## clean (110) facet of W, reaction Hf(NMe2)4 → Hf(NMe2)3* + NMe2* (Hf(NMe2)4 = tetrakis(dimethylamido)hafnium) at a full inhibitor layer of butanethiol (bound by BuSH → C4H9* + S* + ½ H2; 2.7 per nm²), less one molecule per cell,, cell footprint 1.48 nm²
r2SCAN+rVV10 results
QTAIM charge of the reacting W atom at the transition state: 0.41 e
QTAIM charge of the reacting Hf atom at the transition state: 2.35 e
QTAIM charge of the reacting N atom at the transition state: -1.21 e